First-principles data

NiAl in Pm-3m, P randomly substituted for Al, concentration 24% on the aluminum sublattice, 11.8 per 100 sites overall; PBEsol (remark: many defects may have changed form on relaxing; not fully relaxed); root-mean-square displacement of the atoms from their lattice sites: 0.27 Å; largest principal strain against the perfect crystal at equal volume (in any cell, uncertain by up to 2 points): 1.6 %
Al in Fm-3m, Sn randomly substituted for Al, defect-to-lattice-site ratio 12.0:100; PBEsol; root-mean-square displacement of the atoms from their lattice sites: 0.12 Å; largest principal strain against the perfect crystal at equal volume (in any cell, uncertain by up to 2 points): 0.6 %